Calculated properties

| compound | space group | theory | result |
|---|---|---|---|
| Rh2PtCuAl4 | C222 | DFT-PBEsol | enthalpy of formation -0.85 eV atom⁻¹ |
| PbHg2ZnS4 | I-42m | DFT (r2SCAN) | volume per atom 26.0 A^3/atom |